DFT results

compound; space group; case; functional; remark; substitution energy [eV]
Li2IrReO6; #146; Nb_Re, 1 out of 4; PBEsol; doubtful; -3.02